DFT results

1. diamond cubic Si (Fd-3m), interstitial Zr, charge +2, spin 1, about C3v symmetry, nucleus: Si with 4 Si at 2.35 to 2.36 Å, 4.54 Å from the atom with the most spin, mean of 6 alike: DD-PBE0 on HSE06 geometries (remark: the isotropic part lacks core polarization) isotropic ²⁹Si hyperfine coupling a -8.43 MHz, axial ²⁹Si hyperfine coupling b (A∥ = a + 2b) -0.20 MHz